Simulation summary

Sc₂InGaO₆ in No. 146 by GGA-PBE -> conduction-band effective mass 0.46 m_0
BaSn in No. 63, (001) slab, film 14.2 angstroms in thickness by AM05 -> workfunction 2.88 eV
TaTiRu₂ in No. 51, (100) slab, film 8.8 angstroms in thickness by LDA (remark: doubtful: it includes the strain energy of another functional's geometry) -> surface energy 2.58 J/m^2
graphite (C) in No. 194, Li_C (site 1 of 2), x_Li = 2.08% by r²SCAN+rVV10 (remark: doubtful: the cell's symmetry or starting geometry may have kept it from a lower structure) -> a-axis lattice constant 2.483 Å, c 6.640 Å, mean dopant–neighbour distance over the 3 closest atoms 1.698 Å, relative variation of the volume per atom 1.644 %